Simulation summary

| formula | space group | system | observed | method | remark | result |
|---|---|---|---|---|---|---|
| In₃Ga₂AlN₆ | P3m1 | +1% uniaxial strain along [0001] | - | GFN1-xTB (tight binding) | - | atomic volume 15.0 Å³ per atom |
| In₂Ga₂AlSb₅ | Imm2 | - | - | DFT (PBE) | - | compression modulus 42 GPa |
| ScInO₃ | R3c | - | - | DFT (PBEsol) | - | unit-cell edge length a 5.410 angstrom; lattice constant c 14.44 angstrom; density 5.657 g/cc; nearest-neighbor distance averaged over all atoms 2.074 angstrom |
| YScGaN3 | P3m1 | -1% uniaxial strain along [11-20] | - | DFT (PBEsol) | - | average transverse strain 0.360 % |
| Mo₃ReS₆Se₂ | Cm | +4.5% shear strain between [100] and [010] | - | rVV10 | - | calculated energy band gap 0.00 eV |
| Cd₂SeTe | R3m | -3% biaxial strain in the (0001) plane | - | PET-OMat-S (machine-learned potential) | - | strain-induced change in total energy 13.43 meV atom⁻¹; average in-plane stress (tensile positive) -2.217 GPa |
| NiAl3 | R-3m | - | NiAl3 (ε, Pnma): density = 3.95 g/cm³ | DFT (PBEsol) | - | unit-cell edge length a 2.816 angstrom; lattice constant c 24.81 angstrom; density 4.082 g/cc; nearest-neighbor distance averaged over all atoms 2.536 angstrom; shortest Al–X distance (X in the first shell) 2.443 angstrom; maximum distance from Al to its first-shell neighbors 2.827 angstrom |
| Ge₂Sb₂Te₅ | Cm | - | - | MACE-MPA-0 (machine-learned potential) | - | atomic volume 32.5 Å³ per atom |
| MgCdZn₂O₄ | Pm | +1% uniaxial strain along [001] | - | HSE06@PBE | - | calculated lowest direct band-gap energy E_dir 2.384 eV |
| Hf₄TiC₂N₃ | R3m | -1.5% uniaxial strain along [0001] | - | DFT (PBEsol) | - | calculated energy band gap 0.00 eV |
| defect chalcopyrite ZnGa₂Se₄ | - | +3% biaxial strain in the (001) plane | - | DFT (PBE) | doubtful | one-third of the trace of the high-frequency dielectric tensor 7.619; long-wavelength index of refraction (isotropic average) 2.760 |
| SnMgO₂ | P4mm | - | - | PBE+D3(BJ) | - | electron effective mass m* 0.51 m₀ |